{"compound": "CoFe (11-20) surface", "space_group": "P-6m2", "system": "3.7 Å film", "method": "PBE", "remark": "not the ground state", "work function [eV]": 4.1}
{"compound": "InAl4", "space_group": "I4/mmm", "method": "PET-OMat-S (machine-learned potential)", "bulk modulus [GPa]": 59}
{"compound": "Cs6O2ICl", "space_group": "P-6m2", "method": "MACE-MPA-0 (machine-learned potential)", "formation energy [eV per atom]": -1.4}
{"compound": "Au3AsS3", "space_group": "R3c", "system": "Sb_As, 1 in 4", "method": "PBEsol", "substitution energy [eV]": -0.4}